Crystal	Symmetry	Case	Functional	Remark	Effective mass of electrons [m₀]
BaAgNaSe2	No. 67	on the lattice of BaAgCuSe2	DFT-LDA	-	0.15
ordered ZnGe0.5Si0.5N2	No. 121	-	GGA-PBEsol	-	0.25
Rb3TcO4	No. 121	-1% uniaxial strain along [100]	GGA-PBEsol	-	1.46
SrMgSn2O6	No. 146	on the lattice of MgCdSn2O6	MS1	-	0.33
C3H9ClSi	No. 11	at 4 GPa	TM	-	1.13
LiAg3HfTe4	P-43m	-	GGA-PBEsol	-	0.90
MgGeAs2	I-42d	+1.2% biaxial strain in the (100) plane	HSE06 hybrid DFT	-	0.10
KNbO3	No. 99	+5.4% shear strain between [110] and [001]	WC	doubtful: the cells may differ in a second way, such as a distortion that only some of them made, so their differences needn't come from the stated change	0.54
LaTlS2	No. 166	on the lattice of LaTlSe2	optB88-vdW	-	1.22
paraelectric thiourea (CH4N2S)	-	-	vdW-DF	-	1.49
C4H7BrClNS2	No. 9	-	r2SCAN meta-GGA	doubtful	6.41
C3H6N10O3	No. 1	at 6 GPa	r2SCAN+D3(BJ)	doubtful	4.56
Mg2TiPN4	No. 42	-	r2SCAN meta-GGA	doubtful	1.32
AsS2	No. 12	+1% uniaxial strain along [010]	optPBE-vdW	-	0.58
YAgSeTe	No. 166	-	GAM	-	0.61
cotunnite HfO2	Pnma	-3% biaxial strain in the (001) plane	GGA-PBEsol	-	0.78
C3H12TlN	No. 160	at 3 GPa	HSE06+D3	doubtful	1.99
C14H24Sn2	No. 12	on the lattice of C14H24Ge2	HISS	doubtful	1.79
ZnBeSeTe	No. 156	-	HSE06 hybrid DFT	-	0.19
Be2PN3	No. 36	-	GGA-PBEsol	-	0.56
cubic perovskite AgTaO3	-	on the lattice of KTaO3	r2SCAN meta-GGA	-	0.36
SbNO	No. 24	-4.5% uniaxial strain along [001], other dimensions held	MS2	-	0.44
Hf3SnO8	R-3m	at 15 GPa	WC	doubtful	1.30
ordered Ag2In0.5Ga0.5BS4	No. 5	-	mBJ	-	0.29
C4H5N3Se5	No. 2	-	rVV10	doubtful: the cell isn't fully relaxed	1.38
C16H2Br2F10N4	No. 2	at 6 GPa	HSE06+D3	-	3.03
Mg2GeO4	No. 36	-	revTPSS	-	0.32
ordered In0.6Al0.4P	No. 160	-3% biaxial strain in the (11-20) plane, other dimensions held	DFT-LDA	-	0.39
MgTl2SiTeSe3	No. 8	-	r2SCAN meta-GGA	-	0.34
BaSrCa2Bi2O	No. 107	-	GGA-PBEsol	-	0.13
PbGe3Se2Te2	No. 42	on the lattice of Sn3PbSe2Te2	GGA-PBEsol	-	0.17
C2Cl4N3P	Cmcm	at 0.5 GPa	r2SCAN+D3(BJ)	doubtful	3.87